## Ge/Zn0.125Mg0.875S0.875Se0.125 on Ge(110)
HSE06 + SOC results
valence-band edge of Ge above that of Zn₀.₁₂₅Mg₀.₈₇₅S₀.₈₇₅Se₀.₁₂₅: 2.935 eV
calculated bandgap of Ge: 0.716 eV
calculated bandgap of Zn₀.₁₂₅Mg₀.₈₇₅S₀.₈₇₅Se₀.₁₂₅: 4.015 eV

## β-Al₁.₂₅In₀.₂₅Ga₀.₅O₃–β-Al₁.₅In₀.₅O₃ heterointerface, (2̄01) orientation, at the in-plane lattice constant of β-Ga₂O₃
a dielectric-dependent hybrid + SOC results
remark: this method failed a lab check: barrier for holes
valence-band edge of β-Al₁.₂₅In₀.₂₅Ga₀.₅O₃ above that of β-Al₁.₅In₀.₅O₃: -0.102 eV

## In₀.₆₂₅Ga₀.₃₇₅As₀.₆₈₇₅Sb₀.₃₁₂₅–Al₀.₉₃₇₅Ga₀.₀₆₂₅Sb heterointerface, (001) orientation, at the in-plane lattice constant of InAs
HSE06 + SOC results
valence-band edge of In₀.₆₂₅Ga₀.₃₇₅As₀.₆₈₇₅Sb₀.₃₁₂₅ above that of Al₀.₉₃₇₅Ga₀.₀₆₂₅Sb: 0.057 eV
calculated bandgap of Al₀.₉₃₇₅Ga₀.₀₆₂₅Sb: 1.387 eV

## KNbO3/Sr0.5Pb0.5HfO3 on KTaO3(001)
a dielectric-dependent hybrid + SOC results
valence-band edge of KNbO₃ above that of Sr₀.₅Pb₀.₅HfO₃: -0.776 eV
calculated bandgap of KNbO₃: 2.902 eV
calculated bandgap of Sr₀.₅Pb₀.₅HfO₃: 3.877 eV

## In₀.₇₅Ga₀.₂₅As₀.₁₈₇₅P₀.₈₁₂₅–Zn₀.₆₈₇₅Cd₀.₃₁₂₅Se₀.₇₅Te₀.₂₅ heterointerface, (110) orientation, at the in-plane lattice constant of InP
HSE06 + SOC results
valence-band edge of In₀.₇₅Ga₀.₂₅As₀.₁₈₇₅P₀.₈₁₂₅ above that of Zn₀.₆₈₇₅Cd₀.₃₁₂₅Se₀.₇₅Te₀.₂₅: 0.274 eV
calculated bandgap of In₀.₇₅Ga₀.₂₅As₀.₁₈₇₅P₀.₈₁₂₅: 1.152 eV
calculated bandgap of Zn₀.₆₈₇₅Cd₀.₃₁₂₅Se₀.₇₅Te₀.₂₅: 1.626 eV

## In₀.₁₈₇₅Al₀.₈₁₂₅As–Si₀.₀₉₃₇₅Ge₀.₉₀₆₂₅ heterointerface, (110) orientation, at the in-plane lattice constant of Ge
HSE06 + SOC results
valence-band edge of In₀.₁₈₇₅Al₀.₈₁₂₅As above that of Si₀.₀₉₃₇₅Ge₀.₉₀₆₂₅: -0.935 eV
calculated bandgap of In₀.₁₈₇₅Al₀.₈₁₂₅As: 1.777 eV
calculated bandgap of Si₀.₀₉₃₇₅Ge₀.₉₀₆₂₅: 0.749 eV

## β-Ga₂O₃–β-In₀.₅Ga₁.₅O₃ heterointerface, (2̄01) orientation, at the in-plane lattice constant of β-In₀.₂₅Ga₁.₇₅O₃
a dielectric-dependent hybrid + SOC results
remark: this method failed a lab check: barrier for holes
valence-band edge of β-Ga₂O₃ above that of β-In₀.₅Ga₁.₅O₃: -0.218 eV

## SrZrO₃–BaSn₀.₇₅Ge₀.₂₅O₃ heterointerface, (001) orientation, at the in-plane lattice constant of SrZrO₃
a dielectric-dependent hybrid + SOC results
valence-band edge of SrZrO₃ above that of BaSn₀.₇₅Ge₀.₂₅O₃: -0.225 eV
calculated bandgap of SrZrO₃: 5.925 eV
calculated bandgap of BaSn₀.₇₅Ge₀.₂₅O₃: 2.372 eV

## PbSn₀.₅Ti₀.₅O₃–YAl₀.₅Lu₀.₅O₃ heterointerface, (001) orientation, at the in-plane lattice constant of YAl₀.₅Lu₀.₅O₃
a dielectric-dependent hybrid + SOC results
valence-band edge of PbSn₀.₅Ti₀.₅O₃ above that of YAl₀.₅Lu₀.₅O₃: 0.733 eV
calculated bandgap of PbSn₀.₅Ti₀.₅O₃: 3.027 eV
calculated bandgap of YAl₀.₅Lu₀.₅O₃: 7.214 eV

## K₀.₅Na₀.₅TaO₃–LaAl₀.₇₅Sc₀.₂₅O₃ heterointerface, (001) orientation, at the in-plane lattice constant of SrTiO₃
a dielectric-dependent hybrid + SOC results
valence-band edge of K₀.₅Na₀.₅TaO₃ above that of LaAl₀.₇₅Sc₀.₂₅O₃: -0.194 eV
calculated bandgap of K₀.₅Na₀.₅TaO₃: 4.009 eV
calculated bandgap of LaAl₀.₇₅Sc₀.₂₅O₃: 6.115 eV

## Ba₀.₅Sr₀.₅HfO₃–BaZrO₃ heterointerface, (001) orientation, at the in-plane lattice constant of BaZrO₃
a dielectric-dependent hybrid + SOC results
valence-band edge of Ba₀.₅Sr₀.₅HfO₃ above that of BaZrO₃: -0.100 eV
calculated bandgap of Ba₀.₅Sr₀.₅HfO₃: 5.913 eV
calculated bandgap of BaZrO₃: 5.163 eV

## BiScO₃–SrSn₀.₅Ti₀.₅O₃ heterointerface, (001) orientation, at the in-plane lattice constant of SrSn₀.₅Ti₀.₅O₃
a dielectric-dependent hybrid + SOC results
valence-band edge of BiScO₃ above that of SrSn₀.₅Ti₀.₅O₃: 1.143 eV
calculated bandgap of BiScO₃: 3.548 eV
calculated bandgap of SrSn₀.₅Ti₀.₅O₃: 5.251 eV